Calculated properties

Fe3PtNi2(100) surface in Cmmm, film 3.7 angstroms in thickness
functional: DFT-PBE
mean nearest-neighbour distance: 2.444 Å
vertical distance between the film's topmost and bottommost nuclei: 2.166 Å
closest atom–atom distance: 2.393 Å

HfTaC2 in R-3m, (11-20) surface, 9.6 Å film
functional: DFT-PBEsol
mean nearest-neighbour distance: 2.164 Å
vertical distance between the film's topmost and bottommost nuclei: 7.909 Å
closest atom–atom distance: 2.071 Å

NaGe2N3 in Cmc21, (110) surface, 10.1 Å film
functional: DFT-PBE
mean nearest-neighbour distance: 1.913 Å
vertical distance between the film's topmost and bottommost nuclei: 8.962 Å
closest atom–atom distance: 1.784 Å

Ca3BN3(110) surface in P4/mmm, film 5.1 angstroms in thickness
functional: DFT-PBE
mean nearest-neighbour distance: 1.881 Å
vertical distance between the film's topmost and bottommost nuclei: 2.501 Å
closest atom–atom distance: 1.362 Å

ilmenite KSbO3(11-20) surface, film 5.4 angstroms in thickness
functional: DFT-PBEsol
mean nearest-neighbour distance: 2.058 Å
vertical distance between the film's topmost and bottommost nuclei: 5.294 Å
closest atom–atom distance: 1.856 Å

Ti2Ag in I4/mmm, (001) surface, 6.0 Å film
functional: DFT-PBE
mean nearest-neighbour distance: 2.883 Å
vertical distance between the film's topmost and bottommost nuclei: 4.001 Å
closest atom–atom distance: 2.883 Å

W2Mo in P-3m1, (10-10) surface, 3.9 Å film
functional: DFT-PBEsol
mean nearest-neighbour distance: 2.468 Å
vertical distance between the film's topmost and bottommost nuclei: 2.238 Å
closest atom–atom distance: 2.363 Å

ZrMoIr2Si2(100) surface in Pmn2_1, film 7.6 angstroms in thickness
functional: DFT-r2SCAN
mean nearest-neighbour distance: 2.436 Å
vertical distance between the film's topmost and bottommost nuclei: 6.317 Å
closest atom–atom distance: 2.313 Å

α-Ta2C in P-3m1, (11-20) surface, 6.2 Å film
functional: DFT-PBEsol
mean nearest-neighbour distance: 2.114 Å
vertical distance between the film's topmost and bottommost nuclei: 4.571 Å
closest atom–atom distance: 2.089 Å

HfSSe in P2_1/m, free-standing 2D crystal, 1 ML
functional: PBE+D3(BJ)
mean nearest-neighbour distance: 2.581 Å
geometric thickness (center to center of the outermost atoms): 3.235 Å
unit-cell parameter a: 3.676 Å
unit-cell parameter b: 6.349 Å

HfSiSe(100) surface in P4/nmm, film 9.0 angstroms in thickness
functional: DFT-r2SCAN
mean nearest-neighbour distance: 2.641 Å
vertical distance between the film's topmost and bottommost nuclei: 7.529 Å
closest atom–atom distance: 2.500 Å

C49 TiSi2(001) surface in Cmcm, film 8.9 angstroms in thickness
functional: DFT-PBEsol
mean nearest-neighbour distance: 2.469 Å
vertical distance between the film's topmost and bottommost nuclei: 7.352 Å
closest atom–atom distance: 2.371 Å